Simulation summary

Crystal  Space group  System  Method  Result  experimental value
Pd2Ga  Pnma  (0 0 1) surface, 7.8 Å film  r²SCAN+rVV10  electron work function 4.57 eV  -
silicon (Si)  -  -  DFT-PBEsol  longitudinal sound speed in the polycrystalline material 8.703 km s⁻¹; shear sound speed (polycrystalline) 5.151 km s⁻¹; Debye temperature (elastic) 625.0 K  longitudinal speed of sound = 9.05 km/s, transverse speed of sound = 5.33 km/s, Debye temperature = 640 K (bulk value)